Computed values

Compound  Space group  Method  E_form [eV atom⁻¹]
ZrSnSr2O6  P4/mmm, No. 123  SevenNet-l3i5 (machine-learned potential)  -2.69
Al2Ga3InN6  Cm, No. 8  PBEsol  -0.79